With MS-PBEl, we obtain for Al4GaAg2 (11-20) (space group R-3m) (7.5 Å thick) a work function φ of 4.19 eV.
Calculations on a neutral vacancy on the Se sublattice (site 2 of 6) in TiHf4S4Se6 (space group P3m1) (cell size N_atoms = 45) with r2SCAN+D3(BJ) yield an average outward displacement of the defect's nearest neighbors of 0.276 Å and a maximum change in position of a host atom of 0.301 Å.
With HSE06 hybrid DFT, we obtain for a neutral vacancy on the Co sublattice (11-fold site) in Pd2Co2Ti3As4 (space group Pm) (33-atom cell, chemical potentials of the pure elements) (remark: doubtful: it includes the strain energy of another functional's geometry) a defect formation enthalpy ΔH_f of 0.17 eV.
With TM, we obtain for In2Ag13 (100) (space group P-1) (9.9 Å thick) a mean density of states in a window of roughly ±0.2 eV centred on E_F of 0.292 states/eV per atom.
With r2SCAN meta-GGA, we obtain for a Hf dopant on a Sc site (site 3 of 3) in Sc2Se3 (scandium sesquiselenide) (space group R-3) (1/16 substitution) (remark: doubtful: the moment doesn't fit the electron count, so bands are partly filled on this k-mesh) a M_tot per cell of 0.557 μ_B and a largest local magnetic moment (spin contribution) of 0.084 μ_B.
Calculations on RhLaAsO (space group P4/nmm) with MACE-MPA-0 (machine-learned potential) (remark: without LO-TO splitting) yield a highest-frequency Γ mode without LO–TO splitting of 403 cm^-1.
With DFT (PBEsol), we obtain for a P dopant on a Mg site in CaTi2O4-type magnesium aluminum oxide (10% P substitution) a M_tot per cell of 1 μ_B and a largest local magnetic moment (spin contribution) of 0.270 μ_B.
Calculations on a neutral Al antisite on the Sb site (site 1 of 3) in Al3In2Sb5 (space group I-4m2) (30-atom cell, chemical potentials of the pure elements) with DFT (PBEsol) yield a defect formation enthalpy ΔH_f of 2.46 eV.
Calculations on the (100) surface of LaIr2Al2 (space group P4/nmm) (12.8 Å film) with MS-B86bl yield a work function φ of 3.80 eV.
Calculations on I substituting for Te in PtTe (space group R-3m) (1 in 26) with MVS yield a mean density of states in a window of roughly ±0.4 eV centred on E_F of 0.410 states/eV per atom.
Calculations on a neutral Zr antisite on the Ba site (14-fold site) in TiZrBa2N4 (space group P4mm) (cell size N_atoms = 32) with HSE06 hybrid DFT (remark: doubtful) yield a M_tot per cell of 0.250 μ_B and a largest local magnetic moment (spin contribution) of 0.054 μ_B.
Calculations on Ga2Sr3O6 (101) (space group I4/mmm) (7.6 Å thick) with vdW-DF2 yield an E_vac − E_VBM of 5.06 eV.